Calculated properties

With HSE06, we obtain for O vacancy in the vicinity of the a-InGaZn4O7/a-HfO2 interface (2.9 Å into the amorphous InGaZn4O7 from interface 2, at a site bonded to 1 Ga + 3 Zn) (remark: one site in one model; shallow levels aren't counted; a lower structure may be missing) a q for E_VBM ≤ EF ≤ E_CBM in a-InGaZn4O7 of 2 e.
Calculations on Mg-on-Zn substitutional defect near the amorphous Al2O3/amorphous InGaZn4O7 heterointerface (2.4 Å into the amorphous InGaZn4O7 from interface 1) with HSE06 (remark: one site in one model; shallow levels aren't counted) yield a q for E_VBM ≤ EF ≤ E_CBM in a-InGaZn4O7 of 0.00 e.